- BaMg2Al2N4 (space group Cm): r2SCAN atomic volume 13 Å³/atom
- tungsten molybdenum carbide W2MoC3 (space group R32): r2SCAN mass per unit volume 13.32 g/cm³, formation energy ΔE_cp relative to the most competing phases 0 meV/atom, atomisation energy per atom 7.57 eV/atom, N(E_F) 0.15 per eV per atom
- PdPtIn (space group C2/m): r2SCAN magnetic moment 0.0 μB per atom
- AlAs doped to 10^18.5 cm⁻³ with beryllium and grown at 600 °C with the anion chemical potential a fraction 0.5 of the way from the anion-poor to the anion-rich limit: r²SCAN log₁₀ of the free-hole density n_h in cm⁻³ 18.30, log10(compensating charge concentration [cm^-3]) 14.57, log10 concentration at the solubility limit (at./cm³) 18.73, dopant chemical potential relative to saturation -0.0793 eV